Computed values

Crystal & Symmetry & Method & Plasma energy [eV] & RMS Fermi velocity [×10⁵ m/s] & Interconnect figure of merit ρλ [×10⁻¹⁶ Ω m²] & ħω_p,min [eV] & ωp,max [eV] & Resistivity scaling figure of merit ρλ for the best axis [×10⁻¹⁶ Ω m²] \\
\hline
Y2Pd4CuSb3 & P-4m2 & DFT-r2SCAN & 3.87 & 5.09 & 17.9 & 3.34 & 4.12 & 15.9 \\
LaRhCu4 & Cmmm & DFT-r2SCAN & 4.35 & 6.09 & 16.6 & 3.06 & 5.64 & 10.1 \\
Mg4In3Bi4 & Immm & r²SCAN+rVV10 & 3.44 & 6.35 & 28.6 & 2.83 & 3.80 & 21.5 \\
Ba3SrAl8 & R3m & DFT-r2SCAN & 4.55 & 6.37 & 15.8 & 4.32 & 4.67 & 15.1 \\